First-principles data

Within PBE+D3(BJ), monoclinic ordered In0.75Ga0.25Se (Pm) is found to have a formation enthalpy of -0.50 eV/atom.